DFT results

Task: estimate the DD-PBE0 on HSE06 geometries result for Tc on Ti's site in rutile TiO2 [P42/mnm] (charge -1, spin 1, about D2h symmetry, nucleus: Ti with 6 O at 1.93 to 1.99 Å, 3.58 Å from the atom with the most spin, mean of 4 alike) (remark: hardly checked against measurements for such a metal; much of the isotropic part may be the PAW potential's error; the orbital term is left out, and may be large).
Answer: ⁴⁷Ti isotropic hyperfine coupling constant -0.36 MHz

Task: estimate the DD-PBE0 on HSE06 geometries result for a Mn-on-Ti substitution in tetragonal O3SrTi [No. 140] (charge -1, spin 2, about C1 symmetry, nucleus: Ti with 6 O at 1.83 to 2.04 Å, 3.91 Å from the atom with the most spin) (remark: hardly checked against measurements for such a metal; some of the distortion may be the host's own).
Answer: ⁴⁷Ti isotropic hyperfine coupling constant -0.91 MHz and dipolar hyperfine constant T for ⁴⁷Ti (A∥ = a_iso + 2T) -0.24 MHz

Q: What does DD-PBE0 on HSE06 geometries give for a pair made of a P-on-Si substitution and a Ti-on-Hf substitution in zircon-type HfO4Si (charge -1, spin 1, about Cs symmetry, nucleus: Ti with 7 O at 2.13 to 2.46 Å, part of the defect and with the most spin) (remark: transition-metal guests' couplings missed their lab check; much of the isotropic part may be the PAW potential's error; the orbital term is left out, and may be large)?
A: The ⁴⁷Ti isotropic hyperfine coupling constant is 45.1 MHz.

Q: What does DD-PBE0 on HSE06 geometries give for a pair made of a S-on-C substitution and a Ti-on-Si substitution in 4H-CSi [No. 186] (4H polytype, charge 0, spin 1, on the quasi-cubic site of C and the quasi-cubic site of Si, about C3v symmetry, nucleus: Ti with 4 C at 2.05 to 2.50 Å and 1 S at 2.31 Å, part of the defect and with the most spin) (remark: transition-metal guests' couplings missed their lab check; much of the isotropic part may be the PAW potential's error; the orbital term is left out, and may be large)?
A: The ⁴⁷Ti isotropic hyperfine coupling constant is 21.9 MHz.

Q: What does HSE06 give for a pair made of a Ca-on-Ga substitution and a Ti-on-Ga substitution in monoclinic Ga2O3 (charge +1, spin 1/2, on the Ga site with 6 O at a mean 2.00 Å and the Ga site with 6 O at a mean 2.00 Å, about C1 symmetry, nucleus: Ti with 6 O at 1.81 to 2.11 Å, part of the defect, 5.12 Å from the atom with the most spin) (remark: transition-metal guests' couplings missed their lab check)?
A: The ⁴⁷Ti isotropic hyperfine coupling constant is 0.01 MHz and the dipolar hyperfine constant T for ⁴⁷Ti (A∥ = a_iso + 2T) is -0.03 MHz.

Q: What does DD-PBE0 on HSE06 geometries give for a pair made of a Ti-on-Zr substitution and a vacancy on the O sublattice in baddeleyite (O2Zr) (charge -1, spin 1/2, on the O site with 3 Zr at a mean 2.09 Å, about C1 symmetry, nucleus: Ti with 6 O at 2.04 to 2.40 Å, part of the defect and with the most spin) (remark: transition-metal guests' couplings missed their lab check; much of the isotropic part may be the PAW potential's error; the orbital term is left out, and may be large)?
A: The ⁴⁷Ti isotropic hyperfine coupling constant is 23.9 MHz.

Q: What does r2SCAN on HSE06 geometries give for a pair made of a S-on-N substitution and a Ti-on-Al substitution in AlN (charge +1, spin 1/2, about Cs symmetry, nucleus: Ti with 4 N at 1.91 to 2.38 Å and 1 S at 2.36 Å, part of the defect and with the most spin) (remark: transition-metal guests' couplings missed their lab check; much of the isotropic part may be the PAW potential's error; the orbital term is left out, and may be large; in a test radical the isotropic part was over 25% off the all-electron value)?
A: The ⁴⁷Ti isotropic hyperfine coupling constant is 24.2 MHz.